HISS gives Mg on In's site near the interface of amorphous HfO2 on amorphous In3GaZn2O8 (3.2 Å into the amorphous In3GaZn2O8 from interface 1) (remark: one site in one model; a metastable level in HSE06; the same calculation in HSE06 missed its lab check) a Fermi level above the amorphous In3GaZn2O8 VBM at which charge states +1 and 0 have equal formation energy of 2.05 eV and a Fermi level above the amorphous In3GaZn2O8 VBM at which charge states 0 and -1 have equal formation energy of 1.11 eV.
r2SCAN predicts that N-decorated O vacancy near the interface of amorphous Al2O3 on amorphous In3GaZn2O8 (at a depth of 0.4 Å in amorphous Al2O3 from interface 2) (remark: one site in one model; a metastable level in HSE06; includes a wider rearrangement of the stack; the same calculation in HSE06 missed its lab check) has a Fermi level above the amorphous In3GaZn2O8 VBM at which charge states +4 and +3 have equal formation energy of 1.01 eV, a Fermi level above the amorphous In3GaZn2O8 VBM at which charge states +3 and +2 have equal formation energy of 0.31 eV and a Fermi level above the amorphous In3GaZn2O8 VBM at which charge states +1 and 0 have equal formation energy of 0.37 eV.